Computed values

PBEsol on HSE06 geometries run on amorphous Al2O3 with an amorphous ZrO2 overlayer, O vacancy (charge +1; spin moment 1 μB; 5.7 Å into the amorphous ZrO2 from the interface; nearest its centre are Zr at 2.1 Å, Zr at 2.1 Å and Zr at 2.2 Å) in a stack (remark: atoms' shifts narrowly missed their lab check; one small model of the interface) finished: defect-induced O 1s core-level binding-energy shift without final-state effects, for an individual atom 2.7 Å from the defect centre = 0.15 eV, defect-induced O 1s core-level binding-energy shift without final-state effects, for an individual atom 2.8 Å from the defect centre = 0.34 eV, defect-induced O 1s core-level binding-energy shift without final-state effects, for an individual atom 3.0 Å from the defect centre = 0.10 eV, defect-induced O 1s core-level binding-energy shift without final-state effects, for an individual atom 3.2 Å from the defect centre = 0.14 eV, defect-induced O 1s core-level binding-energy shift without final-state effects, for an individual atom 3.4 Å from the defect centre = 0.27 eV, defect-induced initial-state O 1s binding-energy shift for one atom 3.5 Å from the defect center (lower-valued of 2 site types at that distance) = 0.04 eV
DD-PBE0 on HSE06 geometries run on sapphire (aluminium oxide), defect pair of substitutional Si on the Al site and substitutional Zr on the Al site, charge +1, spin 1/2, about C1 symmetry, nucleus: Zr with 6 O at 1.99 to 2.19 Å, part of the defect and with the most spin (remark: this charge is never the stable one) finished: net unpaired spin inside the atomic Voronoi polyhedron = 0.693 electrons
ωB97X-D3(BJ) run on product adduct in the gas-phase ligand-exchange reaction of TiI4 with Ga(CH3)3 to give Ti(CH3)I3 and Ga(CH3)2I, spin multiplicity 1 finished: Ga-I internuclear distance for the bond formed in going from reactants to products = 2.66 Å, Ga-I Mayer bond order (bond formed by the reaction) = 0.54
r2SCAN on r2SCAN+rVV10 geometries run on bare GaN(10-10), Al atom (in C2H5Al; bonded to C, and to 2 N and Ga of the surface) of reacted AlEt3 (split into C2H5Al (on Ga and N) and 2 × C2H5 (on Ga)), coverage 1.01 per nm² (remark: other products may be lower) finished: ground-state Bader charge of Al = 2.29 e, net Bader charge of the core-ionized aluminum atom, core-hole charge included = 2.31 e, adsorbate's uptake of Bader electrons in response to core ionisation (overstates the charge transfer) = 0.50